Calculated properties

[dielectric-dependent PBE0] amorphous La0.6Mg0.4O0.79N0.34 on GaN (remark: a learned potential made the glass): computed band gap of the dielectric = 2.989 eV